Computed values

Ca5Sb2As2 in Cmce, orthorhombic was studied in r²SCAN+rVV10, where its elastic constant C11 equals 88.3 GPa, its elastic constant C12 equals 22.1 GPa, its elastic constant C13 equals 24.2 GPa, its elastic constant C22 equals 97.8 GPa, its elastic constant C23 equals 30.6 GPa and its elastic constant C33 equals 92.3 GPa.
C8H12N2NiO4S in Pmc2_1, orthorhombic was studied in r²SCAN+rVV10, where its site-resolved magnetic moment (Ni) equals 1.63 Bohr magnetons.
Within DFT (r2SCAN), Na4CuAgP2 in C2/m, monoclinic is found to have a r²SCAN energy gap without spin-orbit interaction of 0.96 eV.
Within DFT (r2SCAN), Y6In5Al in Cmmm, orthorhombic is found to have a V/N of 26.0 Å³/atom.
Rb3K3SnI8 in R-3m, rhombohedral was studied in r²SCAN+rVV10, where its V/N equals 47.7 Å³/atom.
TiVMo3 in Cmcm, orthorhombic was studied in DFT (r2SCAN), where its titanium 3d occupation number per atom equals 2.9, its occupied Ti 3d band centre relative to EF equals -1.49 eV, its vanadium 3d occupation number per atom equals 3.8, its occupied V 3d band centre relative to EF equals -1.61 eV, its molybdenum 4d occupation number per atom equals 5.3 and its occupied Mo 4d band centre relative to EF equals -2.16 eV.
Within r²SCAN+U shifted to the HSE06 gap, SrCo(AsO4)(OH) in P2_12_12_1, orthorhombic is found to have a long-wavelength limit of the optical refractive index n∞ of 1.79, a high-frequency dielectric constant of 3.20, a RI at 589 nm of 1.82, a long-wavelength Δn of 0.013, a birefringence at 589 nm of 0.014 and an Abbe value of 44.
Pt2NiSn in I4/mmm was studied in DFT (r2SCAN), where its unscreened plasma frequency equals 3.62 eV, its vF,rms equals 4.36 ×10⁵ m/s, its λ × ρ0 equals 19.0 ×10⁻¹⁶ Ω m², its lowest Drude plasma frequency equals 3.07 eV, its maximum plasma frequency equals 4.51 eV and its resistivity–mean free path product along the best axis equals 13.4 ×10⁻¹⁶ Ω m².
Within r²SCAN+rVV10, Ca2BiAs2 in P4/mbm is found to have an electronic density of states N(EF) with SO coupling of 0.34 per eV per atom.
Ba4Co2NbMoO12 in Cmmm, orthorhombic was studied in r²SCAN+U, where its distance between the nearest molybdenum and oxygen atoms equals 1.91 Å, its distance between the nearest cobalt and oxygen atoms equals 1.93 Å, its distance between the nearest niobium and oxygen atoms equals 1.97 Å and its distance between the nearest barium and oxygen atoms equals 2.84 Å.
Ce3PuO8 in Cmmm, orthorhombic was studied in r²SCAN shifted to the HSE06 gap, where its computed energy difference ΔE (absorption onset minus band gap) equals 0.25 eV, its energy at which direct absorption first reaches 10 per micrometre equals 3.12 eV, its optical absorption coefficient for vertical transitions at a wavelength of 589 nm equals 0.00 per μm and its ideal PCE at 0.5 μm absorber thickness (direct transitions only) equals 5.9 %.
Within DFT (r2SCAN), La3RhSi3 in C2/m, monoclinic is found to have a lanthanum 5d occupation number per atom of 2.2, an occupied La 5d band centre relative to EF of -2.05 eV, a lanthanum 4f occupation number per atom of 0.2, an occupied La 4f band centre relative to EF of -1.62 eV, a rhodium 4d occupation number per atom of 8.3 and an occupied Rh 4d band centre relative to EF of -2.78 eV.